Calculated properties

r2SCAN on r2SCAN+rVV10 geometries run on β-Si3N4(10-10) with 4.5 NH2 and 4.5 NH per nm², surface N atom (bonded to 3 H and Si; donating an H bond to Br, donating 2 H bonds to N; level with the adsorbate-free surface's top heavy atom) beside reacted HBr (split into Br (with no bond to the surface) and H (on N)), coverage 0.76 per nm² (remark: other products may be lower) finished: N Bader charge (ground state) = -1.60 e, Bader charge of N with the core hole (hole charge included) = -1.49 e
LDA on r2SCAN+rVV10 geometries run on antipolar Pbca Hf0.5Zr0.5O2 (001) slab in vacuum (6 cation layers), indices on the 10.0×5.2×5.1 Å cell, Hf/Zr in alternate planes, no passivation, 2 Gd_Hf and 1 V_O per 53 Å² supercell, dopants in the top cation layer (remark: not checked against measurements; includes a lasting rearrangement of the host) finished: energy to dissolve cubic bixbyite Gd2O3 in the host and precipitate monoclinic HfO2 = -0.446 eV per Gd, Δ(E_vac,near − E_vac,far) on doping (faces near to and far from the dopants) = -0.16 eV
r2SCAN+rVV10//rev-vdW-DF2 run on the reaction Rh(EtCp)(chd)* → Rh(cyclo[CH2CHCHCHCHCH])(EtCp)* + H* on Rh(111) precovered with 5.7 NH per nm², 1.57 nm² cell, chd: 1,3-cyclohexadiene (remark: the same calculation in rev-vdW-DF2 missed its lab check on clean surfaces' barriers; the slab's lower magnetic state isn't used; it binds differently on the clean surface) finished: coverage-induced shift of the transition-state energy from its clean-surface value, both relative to the gas phase = 1.19 eV
r2SCAN run on amorphous In-Ga-Zn oxide (In:Ga:Zn = 2:3:1), O atom (bonded to 2 Ga and 1 Zn; 3.51 Å from the defect) at an O vacancy (charge 0; the missing O was bonded to 2 Ga and 1 Zn; nearest metals Ga at 1.5 Å, Zn at 1.8 Å, In at 2.5 Å, Ga at 3.0 Å and Zn at 3.2 Å) (remark: not checked against measurements; a learned potential made the glass; with the core hole its sign may differ) finished: initial-state chemical shift of the O 1s binding energy from its mean in the defect-free film = 0.02 eV, O 1s binding energy shift without final-state effects, relative to the same atom in the absence of the defect = -0.09 eV
DD-r2SCAN run on monoclinic HfO2 (P21/c), Ta on Hf's site next to interstitial H, net spin 0 μB at charge 0 and 1 μB at charge -1 (remark: the host also self-traps holes; such values missed their lab check) finished: vertical emission energy for radiative capture of a hole by the defect in charge state -1 = 4.46 eV, Franck-Condon photoionization energy for hole release from charge 0 = 6.32 eV
ωB97X-D3(BJ) run on entrance-channel complex of the gas-phase RhHF5 + AlH3 → RhH2F4 + AlH2F exchange reaction, multiplicity = 4 (remark: a species has a lower, rearranged form) finished: ΔS with respect to the free reactants at 298 K and 1 bar = -149.8 J/(mol K)
PBEsol on r2SCAN+rVV10 geometries run on Pca2_1 ZrO2 (001) slab in vacuum (3 cation layers), polar along c, added OH⁻/H⁺ ion pairs at 1 per 27 Å² cell, anion on the positive face and cation on the negative (remark: not checked against measurements; the bare film is only metastable) finished: total-energy change per pair of compensating surface charges, relative to the bare film, with H2O consumed (negative if favored) = -3.106 eV
G0W0@ωB97X-D3(BJ)//ωB97X-D3(BJ) run on gaseous FeBr(CO)4, name: bromotetracarbonyliron (remark: not checked against measurements) finished: ionisation energy of occupied level 13, counted from the highest, degenerate levels grouped = 10.7 eV, ionisation energy of occupied level 14, counted from the highest, degenerate levels grouped = 15.3 eV, ionisation energy of occupied level 15, counted from the highest, degenerate levels grouped = 15.5 eV, ionisation energy of occupied level 16, counted from the highest, degenerate levels grouped = 15.5 eV, ionisation energy of occupied level 17, counted from the highest, degenerate levels grouped = 16.7 eV, ionisation energy of occupied level 18, counted from the highest, degenerate levels grouped = 17.0 eV
HSE06 on r2SCAN geometries run on a-In–Ga–Zn–O with cation ratio In:Ga:Zn = 10:1:1, O atom (bonded to 2 In and 1 Ga; 3.45 Å from the defect) at an O vacancy (charge 0; the missing O was bonded to 4 In; nearest metals In at 1.5 Å, In at 1.9 Å, In at 2.4 Å, In at 2.6 Å and In at 3.7 Å) (remark: such values missed their lab check; a learned potential made the glass; includes a lasting rearrangement of the glass; the sign means little, as η is near 1) finished: ¹⁷O quadrupole coupling constant (C_Q) = 4.16 MHz
r2SCAN on PBEsol geometries run on W (Im-3m, no. 229), Ag substituting for W at a ⟨100⟩ edge dislocation, Burgers vector b = ⟨100⟩, ξ = ⟨011⟩, glide on (011), linear defect density of 1 per 8.9 Å (remark: this method missed its lab check) finished: E_b to the dislocation, positive if attractive = 1.76 eV
transition-state theory on rev-vdW-DF2//r2SCAN+rVV10 run on (101) surface of α-cristobalite SiO2 with 4.9 Q³ silanols per nm², reaction O-H* + GeH4 → O-GeH3* + H2 (first ligand exchange), cell area 1.63 nm² (remark: r2SCAN+rVV10 missed its lab check on barriers) finished: log10 of the barrier-crossing rate in s⁻¹ per vacant site from the gas phase at 100 °C and 1 Torr = -19.9, log10 of the barrier-crossing rate in s⁻¹ per vacant site from the gas phase at 200 °C and 1 Torr = -15.1, log10 of the barrier-crossing rate in s⁻¹ per vacant site from the gas phase at 300 °C and 1 Torr = -11.9, log10 of the barrier-crossing rate in s⁻¹ per vacant site from the gas phase at 400 °C and 1 Torr = -9.7, log10 k for the surface reaction of the adsorbed reactant (k in s⁻¹, 100 °C) = -12.7, log10 k for the surface reaction of the adsorbed reactant (k in s⁻¹, 200 °C) = -7.5
PBEsol + non-self-consistent spin-orbit coupling run on Pt (Fm-3m, no. 225), free-standing (111) slab, 0.68 nm thick,, 3 layers of atoms, upper face decorated with ordered oxygen adatoms at an areal density of 7.5 nm⁻² finished: DOS at E_F per conductor atom = 1.17 states/(eV atom)
rev-vdW-DF2 run on the reaction cyclo[CCHCH(O)CHCH]* + O* → cyclo[CCCHCH(O)CH]* + OH* on Ir(100) (remark: this method missed its lab check) finished: ΔE‡ from the separately adsorbed reactants = 1.17 eV
HSE06 run on zincblende InP (F-43m, no. 216), C_{P}–P_{In}, lowest-energy configuration for each charge state finished: donor level (+1/0) above E_v = 1.28 eV, d(E_T − E_V)/dp, +1/0 level = 34 meV/GPa, pressure derivative of the (+1/0) level depth below the conduction-band minimum = 54 meV/GPa
HISS run on an O vacancy with added 2 F near the interface of amorphous Al2O3 on β-Ga2O3(-201), 0.7 Å into the amorphous Al2O3 from interface 2 (remark: one site in one model; shallow levels aren't counted; includes a wider rearrangement of the stack) finished: preferred charge state for Fermi level at VBM (β-Ga2O3) = 1 e, stable defect charge with Fermi energy at the conduction band bottom of β-Ga2O3 = 0.00 e
rev-vdW-DF2 run on bare (110) surface of NiAl, ordered monolayer of the phosphonic acid C11H25O4P (R-PO(OH)2 → RPO3H* + ½ H2, R = 11-hydroxyundecyl), molecules packed at 4.33 per nm², 1 to a cell (remark: this kind of calculation missed its lab check; such tilts were far too large) finished: chain tilt angle from the surface normal = 37 degrees
HSE06 run on H-decorated O vacancy near the interface of amorphous Al2O3 on amorphous SiO2, 1.7 angstroms inside the SiO2 (amorphous) from interface 1 (remark: one site in one model; the passivant doesn't stay bonded at the defect; this method missed its lab check) finished: thermodynamic transition level ε(+3/+1) relative to the valence band maximum of amorphous Al2O3 = 1.85 eV
PBEsol with a finer k-mesh on r2SCAN+rVV10 geometries run on short-circuited W(110)/Pca2_1-HfO2(001)/W(110) heterostructure, 8 cation planes thick, bcc W strained to fit the film, abrupt single-domain model, polarization counted from cubic fluorite, with 1/2 O removed and 1/2 N added for each outermost cation at its top interface (remark: not checked against measurements) finished: net energy change on reversing the polarization from down to up = 0.08 J m⁻²
HSE06 run on interstitial H near the interface of pseudomorphic Al0.25Ga0.75As on GaAs(001), 5.7 Å into the GaAs from interface 1, bonded to 1 As + 1 Ga at charge +1, bonded to 1 Ga at charge -1, Fermi level at the VBM of GaAs, against H2 molecules (remark: one site in one model; not checked against measurements) finished: formation energy (q = +1) = 0.82 eV, formation energy (q = 0) = 2.05 eV
r2SCAN on HSE06 geometries run on beta-Ga2O3 (C2/m), Cd on Ga's site, charge 0, spin 1/2, on the Ga site with 6 O at a mean 2.00 Å, about C1 symmetry, nucleus: O with 3 Ga at 1.86 to 2.07 Å and 1 Cd at 2.21 Å, 4.35 Å from the atom with the most spin finished: electric quadrupole interaction constant eQV_zz/h of O-17 = -2.12 MHz, atomic spin population (Voronoi partitioning) = 0.141 electrons
r2SCAN run on amorphous In-Ga oxide (In:Ga = 2:1), O atom (bonded to 3 In and 1 Ga; 3.64 Å from the defect) at interstitial H (charge -1; as H on metal; nearest metals Ga at 1.7 Å, In at 2.2 Å, In at 2.8 Å, Ga at 2.9 Å and Ga at 3.1 Å) (remark: not checked against measurements; a learned potential made the glass; the structure isn't a minimum in HSE06; usually not the lowest form at this charge; without the cell's charged background, about 0.2 eV higher per unit of positive charge; with the core hole its sign may differ) finished: initial-state chemical shift of the O 1s binding energy from its mean in the defect-free film = 0.14 eV, O 1s binding energy shift without final-state effects, relative to the same atom in the absence of the defect = 0.07 eV
one-shot HSE06 on r2SCAN+rVV10 orbitals and geometries run on slab model of the monoclinic Hf0.5Zr0.5O2 (-111) surface (P21/c, free-standing, 6 cation layers), layered Hf/Zr ordering, 2 adsorbed H2O per face, 44 Å² surface cell (remark: not checked against measurements; sensitive to the arrangement of H; the k-mesh can miss a band edge) finished: bulk-referenced EA on the higher-vacuum-level side of the slab = 1.88 eV, depth of the bulk conduction band minimum below vacuum on the lower-vacuum-level side = 1.84 eV
RPBE run on one Al atom adsorbed on the Co(0001) slab with an applied equibiaxial tensile strain of 3% finished: minimum adatom–Co distance in the ground-state adsorption geometry = 2.42 Å, Δz from the clean surface's topmost atom, at the most stable binding site = 1.89 Å, Bader partial charge at the energetically preferred site = 0.78 e, abs(m_s) of the adatom from Hirshfeld partitioning, lowest-energy adsorption site = 0.02 Bohr magnetons, hcp-hollow energy minus fcc-hollow energy = 0.025 eV
HSE06 run on As substituting for Ga near the interface between Al2O3 and As-terminated In0.5Ga0.5As(001), 5.4 Å into the In0.5Ga0.5As from interface 2, the lower As-terminated (001) face of In0.5Ga0.5As against Al2O3, at a site bonded to 4 As, Fermi level at the VBM of In0.5Ga0.5As, against grey As and α-Ga (remark: one site in one model; a hybrid's energy for a metal is a doubtful reference; not checked against measurements) finished: formation energy (q = +2) = 1.70 eV, formation energy (q = +1) = 1.76 eV, formation energy (q = 0) = 2.07 eV, formation energy (q = -1) = 3.18 eV
r2SCAN on HSE06 geometries run on tetragonal SrTiO3, Cr_{Ti} center, charge 0, spin 1, about C1 symmetry, nucleus: O with 1 Cr at 1.81 Å, 1 Ti at 2.12 Å and 2 Sr at 2.63 to 2.67 Å, 1.81 Å from the atom with the most spin (remark: some of the distortion may be the host's own) finished: atomic spin population (Voronoi partitioning) = -0.005 electrons
ωB97M-V/SMD//B3LYP-D4 with no outer waters run on the aqueous conversion of [Ba(H2SiO4)(H2O)8] (distorted capped square antiprismatic, singlet, ligand bound by 1 O, protonated at O ×2) to [Ba(H3SiO4)(OH)(H2O)6] (dodecahedral, singlet, ligand bound by 1 O, protonated at O ×3), balanced by liquid water; ligand, in any protonation state: silicate (remark: not checked against measurements) finished: standard free energy change ΔG° at 25 °C = -2.5 kJ/mol
ωB97M-V//r2SCAN+rVV10 run on Si0.5Ge0.5(100) with OH on each dimer's Si and H on its Ge, on alternate sides of the row, with adsorbed BF3, molecularly adsorbed at 0.82 per nm² (remark: not checked against measurements; one random arrangement of the alloy) finished: adsorption energy (negative if bound) = -0.90 eV
HISS + transition-state theory with r2SCAN prefactors run on an O vacancy in amorphous In-Ga-Zn oxide (In:Ga:Zn = 3:1:1), 168-atom sample no. 3 (remark: a learned potential made the glass; not checked against measurements) finished: common logarithm of the defect's effective diffusion coefficient in cm² s⁻¹, 100 °C, E_F = E_C, trapping at charge 0 included = -22.5
r2SCAN+rVV10 run on fluorinated α-Al2O3(0001), with 10.2 F per nm², ligand transfer F* + HI → I* + HF, which hands I to a top Al atom (originally bonded to 2 O and 2 F), 1.37 nm² cell (remark: the starting site has a lower form) finished: ZPVE correction to the activation barrier from the adsorbed state = -0.04 eV, zero-point contribution to the energy of the transition state above the separated reactants = 0.01 eV, zero-point energy correction to the pre-reaction adsorption energy = 0.04 eV, zero-point correction to ΔE_r, non-interacting reactants to non-interacting products = 0.06 eV
r2SCAN+rVV10 on rescaled rev-vdW-DF2 geometries run on Hf in place of one Ni atom 3.4 Å below the ferromagnetic Ni(100) surface (remark: the same calculation in rev-vdW-DF2 missed its lab check on pure metals) finished: formation energy of substitutional Hf on the Ni site, referenced to solid Hf and ferromagnetic solid Ni = -0.83 eV, segregation energy E_seg with respect to the same type of site at a depth of 5.2 Å (negative if this site is favoured) = 0.05 eV
PBEsol run on clean Al(111) surface, band of the symmetric Al-Si stretch of Si bonded to three Al and two C (mixed with the motion of the slab's own bonds; one mode per cell) at the reacting site after the step SiMe3* → SiMe2* + Me* (earlier: SiMe3(NMe2) dissociates at its bond to NMe2), 1.1 nm² surface cell (remark: the product may have lower forms) finished: bond length averaged over the stretching bonds = 2.662 Å
r2SCAN molecular dynamics run on clean Cu(111) surface, one impact of a neutral 50 eV Ar atom, projectile launched 55° from the normal, aimed to miss one top-layer copper atom by 1.26 Å and another by 0.38 Å, 0 K substrate (remark: not checked against measurements; one trajectory, not a mean) finished: number of substrate bonds left broken = 0.00